Simulation summary

When gaseous FeH2(CO)4 (name: tetracarbonyldihydridoiron) is calculated with ωB97X-D3(BJ), the largest C-Fe-H angle is 172 degrees and the H-Fe-H angle is 84 degrees.